DFT results

Q: What does DFT-r2SCAN give for a neutral Pt-on-Zn antisite defect in hexagonal PtZn2Al in P63/mmc, #194 (32-atom cell)?
A: The electronic density of states near the Fermi level (within about 0.4 eV) is 0.241 states/eV per atom.

Q: What does DFT (LDA) give for tetragonal Sn3Pb5S2Se4Te2 in I4/mmm, #139?
A: The electronic density of states near the Fermi level (within about 0.4 eV) is 0.092 states/eV per atom.

Q: What does SOGGA11 give for an As-for-Ga substitution in MAX-phase Ta2GaC (1 in 8)?
A: The electronic density of states near the Fermi level (within about 0.4 eV) is 0.392 states/eV per atom.

Task: estimate the rev-vdW-DF2 result for rhombohedral NiAgCu4Al2 in R3m, #160.
Answer: electronic density of states near the Fermi level (within about 0.4 eV) 0.298 states/eV per atom

Q: What does DFT-r2SCAN give for a neutral Se vacancy (site 2 of 4) in NbWMo2Se8 in Imm2 (24-atom cell) (remark: doubtful: the cell's symmetry or starting geometry may have kept it from a lower structure)?
A: The electronic density of states near the Fermi level (within about 0.4 eV) is 0.337 states/eV per atom.

Task: estimate the DFT-r2SCAN result for a Ga-for-As substitution (5-fold site) in tetragonal LaRhCoAs2 in P4/nmm, #129 (12.5% Ga).
Answer: electronic density of states near the Fermi level (within about 0.4 eV) 0.503 states/eV per atom

Q: What does DFT-r2SCAN give for Ti5Nb5Mo2 in C2/m?
A: The electronic density of states near the Fermi level (within about 0.4 eV) is 1.359 states/eV per atom.

Task: estimate the DFT-r2SCAN result for monoclinic ordered Ti4Al0.5Ga2.5 in C2/m, #12.
Answer: electronic density of states near the Fermi level (within about 0.4 eV) 0.506 states/eV per atom and ΔH_mix relative to Ti4Al3 (P6/mmm) and Ti4Ga3 (P6/mmm) -5.625 meV/atom

Q: What does r²SCAN+rVV10 give for a neutral native Nb interstitial in monoclinic NiNb2S6 in C2/m, #12 (27-atom cell)?
A: The electronic density of states near the Fermi level (within about 0.4 eV) is 0.287 states/eV per atom.

Q: What does r²SCAN+SOC give for Al substituting for Ge in Ta2Ge in Pnma (1 in 8)?
A: The electronic density of states near the Fermi level (within about 0.4 eV) is 0.299 states/eV per atom.

Q: What does mBEEF give for In4Sb2Te9 in C2/m?
A: The electronic density of states near the Fermi level (within about 0.4 eV) is 0.250 states/eV per atom.

Task: estimate the WC result for a neutral vacant Ba site (site 1 of 2) in trigonal Ba3RuCu2O9 in P-3m1, #164 (30-atom cell).
Answer: electronic density of states near the Fermi level (within about 0.4 eV) 0.665 states/eV per atom, net spin magnetisation per cell 0.001 Bohr magnetons and maximum local spin moment 0.000 Bohr magnetons